Calculations on Co3Ag3Cu3InPd2 (P3m1) with GGA-PBE (remark: doubtful: it includes the strain energy of another functional's geometry) yield an enthalpy of mixing ΔH_mix from the P3m1 end members CoAgCuIn and CoAgCuPd of -49.09 meV/atom.